| compound | symmetry | case | method | remark | result |
|---|---|---|---|---|---|
| Al4SbN3 | Cm | - | DFT (r2SCAN) | doubtful | near-Fermi-level density of states (DOS, window half-width ≈ 0.4 eV) 0.214 states/eV per atom |
| Ti2CoAl3 | P4/mmm | - | DFT (LDA) | - | near-Fermi-level density of states (DOS, window half-width ≈ 0.4 eV) 0.778 states/eV per atom |
| LiMg3Zn6Al2 | R3m | - | DFT (r2SCAN) | - | near-Fermi-level density of states (DOS, window half-width ≈ 0.4 eV) 0.267 states/eV per atom; largest normal-mode wavenumber at the simulation cell's Brillouin-zone center 369.4 cm^-1; energy of mixing ΔE_mix (reference states: Mg2Zn3Al and Li2Zn3Al, both in space group R-3m) -9.694 meV per atom |
| Pb4S7O | P1 | - | rev-vdW-DF2 | - | near-Fermi-level density of states (DOS, window half-width ≈ 0.4 eV) 0.399 states/eV per atom |
| BaTiRhP2 | F222 | - | hybrid DFT (HSE06) | - | near-Fermi-level density of states (DOS, window half-width ≈ 0.4 eV) 0.313 states/eV per atom |
| ordered Hf2.5Zr0.5As4 | I-4 | - | r²SCAN+SOC | - | near-Fermi-level density of states (DOS, window half-width ≈ 0.4 eV) 0.170 states/eV per atom; energy of mixing ΔE_mix (reference states: Hf3As4 and Zr3As4, both in space group I-43d) -0.037 meV per atom |
| WTaAl10 | P312 | - | DFT (PBEsol) | - | near-Fermi-level density of states (DOS, window half-width ≈ 0.4 eV) 0.397 states/eV per atom; Voigt–Reuss–Hill shear modulus 93.72 GPa; Hill Young's modulus EH 224.9 GPa; elastic constant C11 237.0 GPa; elastic constant C12 62.69 GPa; elastic constant C13 64.50 GPa |
| Hg3Sb2AsP3 | Cm | - | rVV10 | - | near-Fermi-level density of states (DOS, window half-width ≈ 0.4 eV) 0.111 states/eV per atom; largest normal-mode wavenumber at the simulation cell's Brillouin-zone center 355.7 cm^-1; energy of mixing ΔE_mix (reference states: HgAsP and HgSbP, both in space group R3m) 3.389 meV per atom |
| MgInGa4S8 | F-43m | - | hybrid DFT (HSE06) | - | near-Fermi-level density of states (DOS, window half-width ≈ 0.4 eV) 0.163 states/eV per atom; Voigt–Reuss–Hill shear modulus 17.18 GPa; Hill Young's modulus EH 47.96 GPa; elastic constant C11 83.19 GPa; elastic constant C12 73.66 GPa; elastic constant C44 37.41 GPa |
| Sr6Ag3AlSn2 | C2 | uniaxial [001] strain of +1% | MS1 | - | near-Fermi-level density of states (DOS, window half-width ≈ 0.4 eV) 0.684 states/eV per atom |
| BaSr4Mg | P4/mmm | - | DFT (r2SCAN) | - | near-Fermi-level density of states (DOS, window half-width ≈ 0.4 eV) 1.243 states/eV per atom; largest normal-mode wavenumber at the simulation cell's Brillouin-zone center 165.4 cm^-1 |
| GeTiS2Se2 | P3m1 | - | rVV10 | - | near-Fermi-level density of states (DOS, window half-width ≈ 0.4 eV) 0.331 states/eV per atom; Voigt–Reuss–Hill shear modulus 17.61 GPa; Hill Young's modulus EH 45.81 GPa; elastic constant C11 111.1 GPa; elastic constant C12 39.91 GPa; elastic constant C13 16.14 GPa |
| ZrRu2N3 | P4/mmm | - | r²SCAN+SOC | - | near-Fermi-level density of states (DOS, window half-width ≈ 0.4 eV) 0.633 states/eV per atom; maximum spin magnetic moment on a single atom 1.209 Bohr magnetons; largest orbital moment magnitude on any atom 0.041 Bohr magnetons |
| Ti8Fe2ZnCd | I4/mmm | +1.5% uniaxial strain along [001] | vdW-DF-cx | - | near-Fermi-level density of states (DOS, window half-width ≈ 0.4 eV) 0.840 states/eV per atom |
| Ca3MgRh4N4 | I4/mmm | - | hybrid DFT (HSE06) | - | near-Fermi-level density of states (DOS, window half-width ≈ 0.4 eV) 0.322 states/eV per atom; Voigt–Reuss–Hill shear modulus 55.30 GPa; Hill Young's modulus EH 143.2 GPa; largest normal-mode wavenumber at the simulation cell's Brillouin-zone center 842.2 cm^-1; energy of mixing ΔE_mix (reference states: CaRhN and MgRhN, both in space group P4/mmm) 46.68 meV per atom; Poisson's ratio from the Hill-averaged bulk and shear moduli 0.295 |
| Ir2ZnZr | I4/mmm | - | HISS | - | near-Fermi-level density of states (DOS, window half-width ≈ 0.4 eV) 0.079 states/eV per atom |
| Mg2Mn2SiGe | Imma | - | r²SCAN+rVV10 | not the ground state | near-Fermi-level density of states (DOS, window half-width ≈ 0.4 eV) 0.491 states/eV per atom; spin polarisation near the Fermi level -2.99 %; maximum spin magnetic moment on a single atom 3.376 Bohr magnetons; energy of mixing ΔE_mix (reference states: MgMnSi and MgMnGe, both in space group P4/nmm) 7.433 meV per atom |
| Pb4GeCSn2 | R3m | - | r²SCAN+rVV10 | - | near-Fermi-level density of states (DOS, window half-width ≈ 0.4 eV) 0.315 states/eV per atom |
| PdNi4 | I4/m | - | DFT (PBEsol) | - | near-Fermi-level density of states (DOS, window half-width ≈ 0.4 eV) 1.476 states/eV per atom; spin polarisation near the Fermi level -66.65 %; largest normal-mode wavenumber at the simulation cell's Brillouin-zone center 278.6 cm^-1; maximum spin magnetic moment on a single atom 0.704 Bohr magnetons |
| Mn2ZnGaGe2 | Cmcm | - | DFT (r2SCAN) | - | near-Fermi-level density of states (DOS, window half-width ≈ 0.4 eV) 0.466 states/eV per atom; spin polarisation near the Fermi level -3.50 %; largest normal-mode wavenumber at the simulation cell's Brillouin-zone center 282.6 cm^-1; maximum spin magnetic moment on a single atom 2.745 Bohr magnetons |
| Y3Ag2AuCu3In3 | Imm2 | - | SOGGA | - | near-Fermi-level density of states (DOS, window half-width ≈ 0.4 eV) 0.368 states/eV per atom; energy of mixing ΔE_mix (reference states: YAgCuIn and YAuCuIn, both in space group F-43m) -0.247 meV per atom |
| Ga | R-3m | - | DFT (PBEsol) | - | near-Fermi-level density of states (DOS, window half-width ≈ 0.4 eV) 0.271 states/eV per atom |
| Zr3Hf2TiGe2Si | Amm2 | - | DFT (LDA) | - | near-Fermi-level density of states (DOS, window half-width ≈ 0.4 eV) 0.709 states/eV per atom |
| Sn5GeSiC3 | Cm | - | DFT (r2SCAN) | - | near-Fermi-level density of states (DOS, window half-width ≈ 0.4 eV) 0.086 states/eV per atom; largest normal-mode wavenumber at the simulation cell's Brillouin-zone center 575.6 cm^-1; energy of mixing ΔE_mix (reference states: Sn5GeSi4 and Sn5GeC4, both in space group Imm2) 87.61 meV per atom |
| Nb2Mn | I4/mcm | - | DFT (LDA) | - | near-Fermi-level density of states (DOS, window half-width ≈ 0.4 eV) 1.419 states/eV per atom; maximum spin magnetic moment on a single atom 0.000 Bohr magnetons |
| Y3GaN | Pm-3m | - | vdW-DF-cx | - | near-Fermi-level density of states (DOS, window half-width ≈ 0.4 eV) 0.371 states/eV per atom |
| Zr6Cr3Ir2Pd | Cmmm | - | DFT (r2SCAN) | - | near-Fermi-level density of states (DOS, window half-width ≈ 0.4 eV) 0.665 states/eV per atom; spin polarisation near the Fermi level -40.17 %; maximum spin magnetic moment on a single atom 2.357 Bohr magnetons |
| Hf5TiS6 | P-62m | - | AM05 | - | near-Fermi-level density of states (DOS, window half-width ≈ 0.4 eV) 0.166 states/eV per atom |
| Hg3Cu | Pm-3m | - | r²SCAN+SOC | - | near-Fermi-level density of states (DOS, window half-width ≈ 0.4 eV) 0.344 states/eV per atom |
| Ni3Sb | P63/mmc | - | DFT (LDA) | - | near-Fermi-level density of states (DOS, window half-width ≈ 0.4 eV) 0.752 states/eV per atom |
| LuWO4 | P2/c | at 15 GPa | AM05 | - | near-Fermi-level density of states (DOS, window half-width ≈ 0.4 eV) 0.457 states/eV per atom |
| Y2BiO2 | I4/mmm | - | DFT (PBEsol) | - | near-Fermi-level density of states (DOS, window half-width ≈ 0.4 eV) 0.119 states/eV per atom |